Simulation summary

ZnAuF6 (R-3) by DFT (r2SCAN) -> 3d orbital population per Zn atom (occupied states) 9.9, Zn 3d-band center vs. VBM (occupied states) -4.14 eV, 5d orbital population per Au atom (occupied states) 8.3, Au 5d-band center vs. VBM (occupied states) -4.76 eV, 2p orbital population per F atom (occupied states) 5.6, F 2p-band center vs. VBM (occupied states) -3.56 eV
Sr2Ni4BiSb3 (P-4m2, No. 115) by DFT (r2SCAN) -> 3d orbital population per Ni atom (occupied states) 9.0, occupied Ni 3d band center relative to the Fermi level -1.66 eV, 6s orbital population per Bi atom (occupied states) 1.8, occupied Bi 6s band center relative to the Fermi level -11.41 eV, 6p orbital population per Bi atom (occupied states) 3.6, occupied Bi 6p band center relative to the Fermi level -3.63 eV
Ra2AsCl (R-3m, No. 166) by r²SCAN+rVV10 -> volume 39.2 Å3/atom
Ba2GeN2 (Cmce, No. 64) by DFT (r2SCAN) -> solar-weighted absorptance of an optically thick sample 75 %, T_vis of a 10 nm film 65 %, width of the hyperbolic region 0.36 eV, mean imaginary dielectric constant ε₂ due to interband transitions at wavelengths of 800 to 2500 nm 2.6
CuAuSn2Se4 (Fmm2, No. 42) by r²SCAN+rVV10 -> average volume of copper atoms by Bader partitioning 13.4 Å³, average volume of gold atoms by Bader partitioning 25.7 Å³, average volume of tin atoms by Bader partitioning 22.1 Å³, average volume of selenium atoms by Bader partitioning 28.2 Å³
WMnRh2 (I4/mmm) by DFT (r2SCAN) -> average volume of tungsten atoms by Bader partitioning 14.4 Å³, average volume of manganese atoms by Bader partitioning 10.3 Å³, average volume of rhodium atoms by Bader partitioning 15.8 Å³
Sc4Mg5Hf (P4/mmm, No. 123) by DFT (r2SCAN) -> reflectance at 450 nm 60 %, reflectance at 550 nm 59 %, reflectance at 633 nm 56 %, reflectance at 650 nm 56 %
C10H4Ba2O9 (C2/c, No. 15) by DFT (r2SCAN) -> r2SCAN band gap before spin-orbit correction 2.98 eV
MnV3S8 (P63mc, No. 186) by DFT (r2SCAN) -> 3d orbital population per Mn atom (occupied states) 5.3, occupied Mn 3d band center relative to the Fermi level -3.59 eV, 3d orbital population per V atom (occupied states) 3.7, occupied V 3d band center relative to the Fermi level -2.57 eV, 3p orbital population per S atom (occupied states) 4.5, occupied S 3p band center relative to the Fermi level -3.14 eV
Fr2AgInF6 (Fm-3m) by r²SCAN shifted to the HSE06 gap -> photon energy hν at the 10 per micron onset of direct absorption 6.76 eV, α at 589 nm (direct transitions only) 0.00 per μm, limiting efficiency of a 0.5-micrometre-thick solar cell based on the direct absorption spectrum 0.0 %
γ-sodium molybdate by DFT (r2SCAN) -> mh* (∥ b) 4.5 m_0, hole effective mass along c 4.6 m_0, mh* along a 15 m_0
Yb(IO3)3 (P21/c, No. 14) by DFT (r2SCAN) -> effective DOS Nv (T = 300 K) 3.7e+20 cm^-3, VB1–VB2 splitting in the spin channel of the VBM 0.00 eV
CaLa2MgNi (P4/mmm, No. 123) by DFT (r2SCAN) -> main component Vzz of the EFG tensor at Ni -12.4 ×10²¹ V/m², quadrupole asymmetry parameter for nickel 0.00, absolute value of eQV_zz/h at the nickel nucleus 48.6 MHz, highest Ni NQR frequency 24.3 MHz
Y3PtGa3Sn2 (P-62m, No. 189), recoil-free γ-ray resonance absorption by tin-119 by DFT (r2SCAN) -> Sn Mössbauer shift δ (w.r.t. CaSnO3 or SnO2) 1.89 mm/s, Sn quadrupole splitting 1.57 mm/s, main component Vzz of the EFG tensor at Sn -18.9 ×10²¹ V/m², quadrupole asymmetry parameter for tin 0.00
MgAl2Te4 (P-42m, No. 111) by r²SCAN+rVV10 -> convex hull distance ΔE_hull 17 meV atom⁻¹, cohesion energy 3.43 eV atom⁻¹, crystallographic density Dx 4.36 g/cm³, spin-orbit-corrected formation energy per atom -0.661 eV atom⁻¹
Zr3Ni2 (P4/mbm) by DFT (r2SCAN) -> λ_dip (reflectance) 410 nm, reflectance at the local minimum of the reflection spectrum 48 %